Calculated properties

HfZrO4 [Pc], complex of a hydrogen interstitial and tantalum incorporated on the hafnium sublattice (H_i–Ta_Hf), N↑ − N↓ equivalent to 1 μB at q = -1 and 0 μB at q = -2, higher-lying local minimum at q = -1 by HSE06 -> mass-weighted atomic displacement between the relaxed -1 and -2 charge states 4.40 amu^½ Å, maximum ionic displacement between the -1 and -2 charge states 0.33 Å
Hf replacing Al near the interface of an amorphous HfO2 layer on amorphous Al2O3, d = 1.1 Å from interface 1 into a-Al2O3, local coordination 5 × O by HSE06 (remark: one site in one model; the glass itself may hold the carrier; not converged with the cell's size; this method missed its lab check; includes rebonding) -> ΔQ between the relaxed geometries of charge states +1 and -1 18.8 amu^½ Å